DFT results

Within DFT-PBEsol, a 4-atom Ta cluster on monolayer MoSe2 (lowest form found, unreacted with the surface) (remark: the same calculation in r2SCAN+rVV10 missed its lab check; rests on an intact structure that is metastable against reacting with the surface; the program warned about an electronic state) is found to have an energy gain per atom on clustering of isolated adatoms (positive if clustering is favorable) of 2.86 eV, a dissociation energy for loss of one atom as an isolated adatom of 3.96 eV, a ΔE per atom relative to bulk metal of 3.23 eV, a cohesive energy per atom of the adsorbed cluster, including its bonding to the surface, vs. free atoms (positive = bound) of 5.70 eV and an E_2 + E_2 − E_N (adsorbed clusters, N the total number of atoms) of 6.23 eV.

a 5-atom Co cluster on bare monoclinic WO3(001) (lowest form found, unreacted with the surface) was studied in rev-vdW-DF2 (remark: the same calculation in r2SCAN+rVV10 missed its lab check; may include a change of the surface itself; an atom lies within the surface; includes the cost of raising sunken adatoms to the surface), where its energy gain per atom on clustering of isolated adatoms (positive if clustering is favorable) equals 0.12 eV and its dissociation energy for loss of one atom as an isolated adatom equals 0.31 eV.

Within HSE06+D3(BJ)//r²SCAN+rVV10, a 2-atom Mn cluster on the bare GaAs(110) surface (lowest-lying isomer found, unreacted with the support) (remark: the same calculation in r2SCAN+rVV10 missed its lab check; an atom lies within the surface; the heaped form may be barely stable, or a saddle) is found to have an energy gain per atom on clustering of isolated adatoms (positive if clustering is favorable) of -0.02 eV, a dissociation energy for loss of one atom as an isolated adatom of -0.04 eV and a cohesive energy per atom of the adsorbed cluster, including its bonding to the surface, vs. free atoms (positive = bound) of 2.07 eV.

a supported Mn_2 cluster on W(110) with a half-monolayer (2×1) adlayer of O in 3-fold hollows (putative ground state, reactive adsorption included) was studied in RPBE (remark: the same calculation in r2SCAN+rVV10 missed its lab check; it reacts with the surface, and a lower structure may well be missing), where its energy gain per atom on clustering of isolated adatoms (positive if clustering is favorable) equals 0.09 eV and its cohesive energy per atom of the adsorbed cluster, including its bonding to the surface, vs. free atoms (positive = bound) equals 2.26 eV.

SiO2(101)-supported Mn_6 (α-cristobalite phase, 2.4 –OSiMe3 and 2.4 –OH per nm² of surface) (lowest-lying isomer found, unreacted with the support) was studied in DFT-PBEsol (remark: the same calculation in r2SCAN+rVV10 missed its lab check; an atom lies within the surface; may include a change of the surface itself; includes the cost of raising sunken adatoms to the surface; rests on an intact structure that is metastable against reacting with the surface; its magnetic state differs between methods), where its energy gain per atom on clustering of isolated adatoms (positive if clustering is favorable) equals 1.66 eV and its dissociation energy for loss of one atom as an isolated adatom equals 2.80 eV.

Within r²SCAN+rVV10, a 2-atom Mo cluster on Si(100)-(2×1), with one OH and one H on each dimer, and every OH on the same side of the row (lowest form found, including any reaction with the surface) (remark: this method missed its lab check; may include a change of the surface itself; an atom lies within the surface; the lowest form lies wholly beneath the top layer; it reacts with the surface, and a lower structure may well be missing) is found to have an energy gain per atom on clustering of isolated adatoms (positive if clustering is favorable) of 0.19 eV, a ΔE per atom relative to bulk metal of 2.17 eV and a cohesive energy per atom of the adsorbed cluster, including its bonding to the surface, vs. free atoms (positive = bound) of 3.82 eV.

a 5-atom Au cluster on monolayer MoTe2 (lowest form found, unreacted with the surface) was studied in r²SCAN+rVV10 (remark: this method missed its lab check; the program warned about an electronic state; the flat form isn't level), where its energy gain per atom on clustering of isolated adatoms (positive if clustering is favorable) equals 1.05 eV, its dissociation energy for loss of one atom as an isolated adatom equals 1.22 eV, its ΔE per atom relative to bulk metal equals 1.38 eV, its cohesive energy per atom of the adsorbed cluster, including its bonding to the surface, vs. free atoms (positive = bound) equals 2.44 eV and its E_3 + E_2 − E_N (adsorbed clusters, N the total number of atoms) equals 1.57 eV.

a 2-atom Sb cluster on the bare TaC(100) surface (lowest-lying isomer found, unreacted with the support) was studied in r²SCAN+rVV10 (remark: this method missed its lab check; the flat form may be barely stable, or a saddle), where its energy gain per atom on clustering of isolated adatoms (positive if clustering is favorable) equals -0.54 eV, its dissociation energy for loss of one atom as an isolated adatom equals -1.09 eV and its cohesive energy per atom of the adsorbed cluster, including its bonding to the surface, vs. free atoms (positive = bound) equals 2.83 eV.